First-principles data

At the SevenNet-0 (machine-learned potential) level, Co4FeNi7 (P-1) shows an E_form of 0.01 eV atom⁻¹.